trigonal ZrSn2S6 (P-31m, #162) by r²SCAN+rVV10 => formation energy from the elements -0.87 eV atom⁻¹
monoclinic Ag3VO4 by r²SCAN => shear elastic modulus 13 GPa, Young's modulus 37 GPa
Pr7CoNi28Ru6 (P-6) by r²SCAN (remark: 4f moments left out; the magnetic order is undecided) => magnetic moment 0.44 μB/atom
ScWC2 (P63/mmc), (10-12) surface by r²SCAN => surface energy 1.97 J m⁻²